First-principles data

Within PBEsol, Pt3Cu in Cmmm (remark: doubtful) is found to have a mean Fermi velocity of 4.726 10⁵ m/s. Within HSE06, TaAu in P4/nmm, #129 is found to have a mean Fermi velocity of 5.537 10⁵ m/s. Within MS-PBEl, PtAg3 in Pm-3m, #221 (+3% [111] uniaxial strain) (remark: doubtful) is found to have a mean Fermi velocity of 8.840 10⁵ m/s. InYAuAg in F-43m, #216 was studied in r2SCAN (remark: doubtful), where its mean Fermi velocity equals 8.007 10⁵ m/s. Within rev-vdW-DF2, Mg2In in I4/mmm, #139 is found to have a mean Fermi velocity of 11.22 10⁵ m/s. TaS2 in R-3m, #166 (+2.25% [11-20]/[1-100] shear strain) was studied in HSE06+D3(BJ), where its mean Fermi velocity equals 6.742 10⁵ m/s, its energy relative to the unstrained cell equals 2.460 meV/atom and its shear stress equals 1.860 GPa. Within r2SCAN, V2RhGa in P4/mmm, #123 (remark: doubtful) is found to have a mean Fermi velocity of 3.244 10⁵ m/s. Within LDA, TiZrZn2 in Fm-3m, #225 (in the HfZrZn2 lattice) (remark: doubtful) is found to have a mean Fermi velocity of 2.562 10⁵ m/s. SrLiCu2 in R-3m, #166 was studied in LDA+SOC, where its mean Fermi velocity equals 5.809 10⁵ m/s. Within vdW-DF3-opt2, HgBiP in P3m1, #156 (remark: doubtful) is found to have a mean Fermi velocity of 8.248 10⁵ m/s. Within PBEsol, Ti2WPt in Fm-3m, #225 is found to have a mean Fermi velocity of 3.711 10⁵ m/s, a shear modulus (Hill average) of 99.75 GPa, a Young's modulus (Hill average) of 259.7 GPa, an elastic constant C11 of 364.3 GPa, an elastic constant C12 of 145.3 GPa and an elastic constant C44 of 93.74 GPa. Within r2SCAN, LaScCu2 in Fm-3m, #225 (remark: doubtful) is found to have a mean Fermi velocity of 3.539 10⁵ m/s. Ba2SrNa in F-43m was studied in HISS+SOC (remark: doubtful), where its mean Fermi velocity equals 3.321 10⁵ m/s. Pd3Ag in Pm-3m (-0.75% biaxial strain in the (001) plane) was studied in HSE06 (remark: doubtful), where its mean Fermi velocity equals 3.927 10⁵ m/s. Ti3Pd in I4/mmm, #139 was studied in optB88-vdW, where its mean Fermi velocity equals 1.871 10⁵ m/s. BaSrLi in I4mm, #107 was studied in WC (remark: doubtful), where its mean Fermi velocity equals 2.629 10⁵ m/s. YAg in P63/mmc, #194 was studied in HSE06 (remark: doubtful), where its mean Fermi velocity equals 4.705 10⁵ m/s. Within rev-vdW-DF2, CsCl-type MnPd (-1.2% isotropic strain within the (001) plane) (remark: not the ground state; doubtful) is found to have a mean Fermi velocity of 4.816 10⁵ m/s. Ag3Si in Cmmm, #65 was studied in r²SCAN+SOC (remark: doubtful), where its mean Fermi velocity equals 9.507 10⁵ m/s. Within PBEsol, BaRhZn2 in R-3m, #166 (remark: doubtful) is found to have a mean Fermi velocity of 3.850 10⁵ m/s. Within HSE06, CaNiLiGa in R3m, #160 (remark: doubtful) is found to have a mean Fermi velocity of 5.171 10⁵ m/s. Within revTPSS, Pd3Cd in Pm-3m, #221 (remark: doubtful) is found to have a mean Fermi velocity of 3.403 10⁵ m/s. InBi in P4/nmm, #129 (+2.4% isotropic strain within the (001) plane) was studied in LDA, where its mean Fermi velocity equals 6.731 10⁵ m/s and its mean in-plane stress, positive in tension equals 1.266 GPa. AgCu2 in I4/mmm was studied in optPBE-vdW (remark: doubtful), where its mean Fermi velocity equals 9.672 10⁵ m/s. VZn in P21/m, #11 (in the VCu lattice) was studied in PBEsol (remark: doubtful), where its mean Fermi velocity equals 2.749 10⁵ m/s. Within r²SCAN+SOC, Ta2MoGa in P4/mmm, #123 (remark: doubtful) is found to have a mean Fermi velocity of 3.598 10⁵ m/s. Zr2MgAl in Cmmm, #65 (in the Zr2ZnAl lattice) was studied in PBEsol (remark: doubtful), where its mean Fermi velocity equals 3.237 10⁵ m/s. Ca2Pd in I4/mmm, #139 was studied in SCAN, where its mean Fermi velocity equals 5.101 10⁵ m/s. Pt3Rh in Pm-3m, #221 was studied in r2SCAN (remark: doubtful), where its mean Fermi velocity equals 3.190 10⁵ m/s. Within HSE06, Nb2PtNi in P4/mmm (remark: doubtful) is found to have a mean Fermi velocity of 5.559 10⁵ m/s. HfPt2Zn in P4/mmm, #123 was studied in HSE06 (remark: doubtful), where its mean Fermi velocity equals 7.368 10⁵ m/s. CaRuAs in P-6m2 was studied in HSE06 (remark: doubtful), where its mean Fermi velocity equals 4.220 10⁵ m/s.